Calculated properties

Zn<sub>3</sub>Hg<sub>2</sub>S<sub>5</sub> [#160] (-3% strain along [1-100], no Poisson relaxation) was studied in HSE06, where its calculated direct band gap equals 1.601 eV, its energy relative to the unstrained structure equals 6.582 meV/atom and its stress along the uniaxial loading direction (positive for tension) equals -3.023 GPa.
SnZn<sub>2</sub>GeN<sub>4</sub> [#31] (+2.25% biaxial strain in (010), no Poisson relaxation) was studied in DD-r2SCANH, where its calculated direct band gap equals 1.610 eV.
CaS<sub>2</sub> [#15] was studied in evGW0@r2SCAN, where its calculated direct band gap equals 3.264 eV.
87R-SiC [#160] (-1.5% axial strain in the [1-100] direction) was studied in HSE06, where its calculated direct band gap equals 4.066 eV, its energy relative to the unstrained structure equals 3.634 meV/atom and its stress along the uniaxial loading direction (positive for tension) equals -7.564 GPa. As measured, unstrained SiC (cubic, F-43m) has a smallest direct gap of 6.0 eV (300 K).
Within DD-PBE0, Sc2GeO4 [Fd-3m] (at 8 GPa) is found to have a calculated direct band gap of 3.530 eV.
Within HSE06+D3, C6H4F4Br2N2 [P-1] (on the lattice of C6H4F4I2N2) is found to have a calculated direct band gap of 4.911 eV.
LiTaO3 [P4/mbm] was studied in rVV10, where its calculated direct band gap equals 2.721 eV. Measurements on LiTaO3 (R3c) find a smallest direct gap of 4.9 eV (298 K).
Within MS2, MoW<sub>3</sub>O<sub>12</sub> [#107] (pressure: 9 GPa) is found to have a calculated direct band gap of 0.544 eV.